Calculated properties

rev-vdW-DF2//r2SCAN+rVV10 gives the reaction C3H9OSi* + H2O → C3H10OSi + OH* at a full inhibitor layer of (dimethylamino)trimethylsilane (bound by SiMe3(NMe2) + H* → SiC3H9* + C2H7N; 2.7 per nm²) on amorphous MoO3 with 4.1 OH per nm² (a model of molybdenum's native oxide) (1.46 nm² cell) (remark: r2SCAN+rVV10 missed its lab check on layers' densities and losses; a higher saddle may lie on the way; one patch of a glass that a learned potential made) an activation barrier (from the adsorbed state) of 0.53 eV and a transition-state energy (relative to the separated reactants) of 0.19 eV.
r2SCAN gives an O atom (bonded to 3 Ga; to 4 Ga without the defect; 2.17 Å from the defect) at an O vacancy (charge 0; the missing O was bonded to 3 Ga; nearest metals Ga at 1.5 Å, Ga at 1.6 Å, Ga at 2.2 Å, Ga at 3.4 Å and Ga at 3.5 Å) in non-crystalline Ga2O3 (remark: not checked against measurements; a learned potential made the glass; with the core hole its sign may differ) an initial-state O 1s binding-energy shift (relative to its element's mean in the defect-free film) of -0.38 eV and an initial-state O 1s binding-energy shift (relative to the same atom without the defect) of 0.02 eV.
optB88-vdW//PBE0-D3(BJ) gives the gas-phase reaction SiH4 → SiH2 + H2 (remark: the same calculation in ωB97M-V missed its lab check) a reaction enthalpy at 298 K of 228.7 kJ/mol.
PBEsol on r2SCAN geometries gives a Si substitutional on N in Ta4N5 in I4/m (the lowest of the inequivalent sites) (remark: not checked against measurements) a solution energy (against bulk Si and N2) of 4.88 eV.
a collision-limit estimate on CCSD(T)//PBE0-D3(BJ) gives the gas-phase reaction Y(OH)3 → Y(OH)2 + OH (remark: not checked against measurements) a log10 of an upper bound on the high-pressure rate constant in s⁻¹ (200 °C) of -39.3, a log10 of an upper bound on the high-pressure rate constant in s⁻¹ (300 °C) of -29.4 and a log10 of an upper bound on the high-pressure rate constant in s⁻¹ (400 °C) of -22.4.
ωB97M(2) with measured sublimation enthalpies and rev-vdW-DF2's formation energy of the solid gives the reaction 3 Ir(Me-amd)(CO)2(g) + 5/2 Si2H6(g) → Ir3Si5(s) + 3 CH3CHNCH3(g) + 3 HCN(g) + 6 CO(g) + 9 H2(g) (Me-amd: N,N'-dimethylacetamidinate) (remark: the same calculation in ωB97M-V missed its lab check) a reaction enthalpy at 298 K of 1.85 eV.
harmonic transition-state theory on optB88-vdW//rev-vdW-DF2 gives the bond scission of adsorbed CH3CO that gives CH3C* and O* on ruthenium (10-15) (remark: the same calculation in rev-vdW-DF2 missed its lab check on barriers) a log10 of the forward rate constant in s⁻¹ (200 °C) of 6.8, a log10 of the forward rate constant in s⁻¹ (300 °C) of 7.8, a log10 of the forward rate constant in s⁻¹ (400 °C) of 8.6 and a log10 of the backward rate constant in s⁻¹ (300 °C, per site at unit coverages) of -0.6.
ωB97X-D3(BJ) gives gaseous ZnHBr (name: bromohydridozinc) a zero-point energy of 0.197 eV.
HSE06 on r2SCAN geometries predicts that a Zn atom (bonded to 4 O; 3.10 Å from the defect) at an O vacancy (charge +2; the missing O was bonded to 2 In and 1 Zn; nearest metals In at 2.3 Å, In at 2.4 Å, Zn at 2.8 Å, In at 2.8 Å and In at 3.1 Å) in a-InGaZnO (In:Ga:Zn = 2:1:2) (remark: such values missed their lab check; a learned potential made the glass) has a quadrupole coupling C_Q of ⁶⁷Zn of 29.3 MHz.
RPBE-D3//r2SCAN+rVV10 gives B(OiPr)3 adsorbed on α-cristobalite SiO2(101) with 4.9 single silanols per nm² (coverage 0.61 per nm², intact) (remark: the same calculation in r2SCAN+rVV10 missed its lab check) an adsorption energy (negative if bound) of -0.82 eV.
LDA on r2SCAN+rVV10 geometries gives a free-standing Hf0.5Zr0.5O2 slab (parent phase: monoclinic P21/c, orientation: (-111), cation layers: 2) (Hf and Zr in alternate planes, with 4 × (O replaced by 2 F) on each face per 44 Å² cell) (remark: not checked against measurements; it may have no barrier to the lower form; only metastable) a surface energy (mean of both faces, relative to the crystal and free HF and H2O at 0 K) of -1.06 J/m², an energy relative to the bulk monoclinic (P21/c) phase and free HF and H2O at 0 K of -730.3 meV per cation, an energy change from the bare film (per O replaced by 2 F, taking up HF and giving off H2O, negative if favorable) of -1.631 eV and a magnitude of the difference between its faces' vacuum levels of 0.48 eV.
rev-vdW-DF2 gives one carbon atom incorporated on the silicon sublattice of ScSi at 5.4 Å below the scandium-terminated (010) face (axes c < a < b) (remark: run without spin, though it may be magnetic) a height of C above the clean surface's top atoms of -5.69 Å, a displacement of C from the lattice site of 0.30 Å, a distance from C to the nearest Si of 2.10 Å, a Bader charge of C of -2.04 e and a largest displacement of a host atom of 0.18 Å.
r2SCAN ΔSCF on r2SCAN+rVV10 geometries predicts that a C atom (bonded to H, C and N; one of 2 alike) of intact adsorbed 1,3-dimethylimidazol-2-ylidene on amorphous HfO2 with 6.7 OH per nm² (coverage 0.84 per nm²) (remark: its lab check passed, but had no case like this; one small patch, and a learned potential made the glass) has a core-level C 1s binding energy (from the vacuum level of the adsorbate-free surface, calibrated to one measured line) of 290.74 eV.
scalar-relativistic Hartree-Fock predicts that a neutral Li atom interacting with a neutral Ba atom in vacuum (lowest electronic state found, relative to the separate atoms) (remark: not checked against measurements) has an interaction energy (0.8 Å apart) of 102.5 eV, an interaction energy (0.9 Å apart) of 70.16 eV, an interaction energy (1 Å apart) of 49.61 eV, an interaction energy (1.1 Å apart) of 35.67 eV, an interaction energy (1.2 Å apart) of 25.77 eV and an interaction energy (1.3 Å apart) of 18.63 eV.
scalar-relativistic MP2 gives a neutral Co atom interacting with a neutral Hf atom in vacuum (lowest electronic state found, relative to the separate atoms) (remark: not checked against measurements; lacks spin-orbit coupling, which matters here; less sure, as one determinant describes the pair poorly; far from CCSD(T), as second order isn't enough) an interaction energy (1.2 Å apart) of 35.54 eV, an interaction energy (1.8 Å apart) of -5.776 eV and an interaction energy (2 Å apart) of -6.731 eV.
HSE06 on r2SCAN geometries predicts that an In atom (neighbours O at 2.08, 2.11, 2.20, 2.24, 2.25 and 2.41 Å; nearest metal Zn at 2.99 Å; 4.59 Å from the defect) at an O vacancy (charge +1; the missing O was bonded to 2 Ga and 1 Zn; nearest metals Ga at 1.7 Å, Zn at 1.9 Å, In at 2.8 Å, Ga at 2.8 Å and In at 3.4 Å) in non-crystalline InGaZnO4 (remark: not checked against measurements; a learned potential made the glass; this method's Ga and In couplings were 30 to 70% too small in two measured radicals; the isotropic part lacks core polarization; this form is never the stable one in HSE06) has an isotropic ¹¹⁵In hyperfine coupling of 99.0 MHz, a principal ¹¹⁵In hyperfine value (smallest in size) of 97.0 MHz, a principal ¹¹⁵In hyperfine value (middle in size) of 97.0 MHz and a principal ¹¹⁵In hyperfine value (largest in size) of 104 MHz.
LC-ωPBE-D3(BJ)/SMD//B3LYP-D4 gives the aqueous cleavage of the Sn-O bond of Sn(CH3)(OH)2-OSn(OH)2CH3 (a cluster model of a tin-oxo resist) by HF2⁻ (3 further explicit waters, etchant at 1 mol/L, a path on which the metal first binds the new group) (remark: this method missed its lab check; includes the metal's uptake of water; the metal may hold too few waters; forms with a further bridge, which can be much lower, were left out) a Gibbs energy of the reactant complex relative to the separated reactants (25 °C) of 13.3 kJ/mol, a Gibbs energy of the first intermediate relative to the separated reactants (with the bond whole and a new group other than water on the metal, 25 °C) of -21.3 kJ/mol, a Gibbs energy of the second transition state relative to the separated reactants (Sn-F forms, 25 °C) of 2.0 kJ/mol, a Gibbs energy of the second intermediate relative to the separated reactants (with the bond whole and a new group other than water on the metal, 25 °C) of -43.4 kJ/mol, a Gibbs energy of the third transition state relative to the separated reactants (2 H transfers, 25 °C) of -17.9 kJ/mol and a Gibbs energy of the third intermediate relative to the separated reactants (with the bond whole and a new group other than water on the metal, 25 °C) of -44.0 kJ/mol.
r2SCAN predicts that InGaZnO4 in the R3m structure with 11.1% Be occupancy of the Zn positions (dopant density 1.4×10²¹ cm⁻³) (crystal with Ga and Zn in separate layers, periodic array of neutral dopants, at the undoped r2SCAN lattice, no spin-orbit coupling) (remark: the same calculation in HSE06 missed its lab check) has a computed change in the band gap on doping (between the host-like band edges) of 0.084 eV.
ωB97X-D3(BJ) gives the gas-phase oxygen transfer CuCl + N2O → CuOCl + N2 a Hirshfeld charge on the Cu in the first reactant of 0.42 e, a N-O distance (reacting bond in the second reactant) of 1.18 Å, a N-O Mayer bond order (reacting bond in the second reactant) of 1.74 and a Hirshfeld charge on the N at the reaction site in the second reactant of 0.22 e.
HSE06 predicts that Gd,Ce-codoped polar orthorhombic (Pca2_1) Hf0.5Zr0.5O2 with Gd on 12.5% and Ce on 6.25% of the cation sites and compensating vacancies on 3.12% of the O sites (stress-free, one quasi-random Hf13Zr13Gd4Ce2O62 cell) (remark: not checked against measurements; the polar phase is strongly distorted; a more distorted form of the stress-free polar phase is lower; 4f levels left out) has a computed band gap (counting any defect levels) of 4.05 eV.
RPBE//r2SCAN+rVV10 predicts that the etch step SF4(g) → F (on 1 Mg) + SF3 (on 2 Mg and 1 O) (SF4 breaking its S-F bond) on bare MgO(100) (1.41 nm² cell) (remark: not checked against measurements; a barrierless path may exist; the path starts from an adduct; the saddle covers only a later part of the step) has an activation barrier (from the adsorbed state) of 0.54 eV and a transition-state energy (relative to the separated reactants) of 0.17 eV.
RPBE//r2SCAN+rVV10 predicts that the etch reaction 1/2 In2O3(s) + 3 Hhfac(g) → In(hfac)3(g) + 1.5 H2O(g) of crystalline In2O3 in Ia-3 (remark: only r2SCAN+rVV10 has a lab check's verdict) has an overall reaction energy per atom removed of -0.42 eV.
PBEsol ΔSCF on r2SCAN+rVV10 geometries gives an N atom (bonded to 2 C and Sn, and to Ir of the surface; one of 2 alike) of intact adsorbed Sn(NMe2)4 on uncovered (111) face of iridium (coverage 0.98 per nm²) (remark: not checked against measurements; partly dissociated, with a bond stretched by over 18%; at best metastable, as a reacted form is lower) a core-level N 1s binding-energy shift (relative to N bonded to 2 C and Sn in gaseous Sn(NMe2)4, after adding the adsorbate-free surface's work function) of 0.04 eV.
r2SCAN gives Cl on O's site in amorphous In-Zn oxide (In:Zn = 2:1) (Fermi level at the conduction band minimum, against ½Cl2 and ½O2) (remark: a learned potential made the glass; not checked against measurements; some sites trap no further electrons) a standard deviation over sites of the formation energy (charge +1) of 0.30 eV.
harmonic transition-state theory on RPBE//rev-vdW-DF2 predicts that the surface reaction CH3Cl_ads → CH3_ads + Cl_ads on NiSi(111), Ni/Si termination has a log10 of the backward rate constant in s⁻¹ (300 °C, per site at unit coverages) of -11.1 and a log10 of the reaction probability per collision from the gas (300 °C) of -6.4.
HSE06 gives a C vacancy with 3 N in place of 3 Si beside it near the interface of SiO2 on the polar faces of 4H-SiC (3.8 Å into the 4H-SiC from interface 1, the Si face, (0001), of 4H-SiC against SiO2) (remark: one site in one model; shallow levels aren't counted; the defect moves or rebonds away from this site; includes a wider rearrangement of the stack; probably a metastable form; a broken-symmetry spin state) a stable charge with the Fermi level at the VBM of 4H-SiC of 4 e and a stable charge with the Fermi level at the CBM of 4H-SiC of -3 e.
HSE06 on r2SCAN geometries gives a Ga atom (bonded to 4 O; 3.96 Å from the defect) at an O vacancy holding one H (charge -1; as H on metal; the missing O was bonded to 1 In, 1 Ga and 1 Zn; nearest metals Ga at 2.1 Å, Zn at 2.3 Å, Zn at 3.1 Å, In at 3.4 Å and Zn at 3.5 Å) in a-InGaZnO (In:Ga:Zn = 1:3:6) (remark: such values missed their lab check; a learned potential made the glass; it may ionize in a larger cell; metals trap two of the electrons, and in HSE06 such forms are almost never as stable as charge +1) a quadrupole coupling C_Q of ⁷¹Ga of -19.3 MHz.
ωB97M-V//ωB97X-D3(BJ) gives the gas-phase dissociative electron attachment e⁻ + Cu(NMe2)2 → Cu(NMe2)⁻ + NMe2 (remark: not checked against measurements) a thermochemical threshold energy at 0 K of 1.65 eV.
r2SCAN-D4//ωB97X-D3(BJ) gives the electron-impact fragmentation of Fe(CO)(NO)2 gas into the anion Fe(NO)2⁻ and the cation CO⁺ (remark: not checked against measurements) a thermochemical threshold energy at 0 K of 14.38 eV.
ωB97M-V/C-PCM//B3LYP-D4 with no outer waters predicts that the ligand exchange reaction [Ru(H2O)6]²⁺ + C3H4N2 → [Ru(C3H4N2)(H2O)5]²⁺ + H2O in water (ligand, in any protonation state: imidazole) (remark: the same calculation in ωB97M-V/SMD missed its lab check) has a log10 of the binding constant at 25 °C of 10.0.
r2SCAN predicts that cleavage along the (210) plane of TiN in Fm-3m (cut between atomic planes 0.95 Å apart, with Ti and N outermost on both sides) (remark: r2SCAN probably overstates the clean faces' magnetism) has a largest atomic magnetic moment (at a rigid opening of 1.9 Å) of 0.25 μB, a largest atomic magnetic moment (at a rigid opening of 2.6 Å) of 0.27 μB, a largest atomic magnetic moment (at a rigid opening of 3.6 Å) of 0.27 μB and a largest atomic magnetic moment (rigidly separated, far apart) of 0.26 μB.
rev-vdW-DF2 predicts that the surface reaction AlH(CH3)2Cl_ads → AlH(CH3)2_ads + Cl_ads on CoAl(110), Al/Co termination (remark: this method missed its lab check; no saddle, as the path falls straight to the products; further bonds break past the saddle; the top lies below the separated reactants or products) has an energy of the proposed path's top above the adsorbed reactant of -0.10 eV.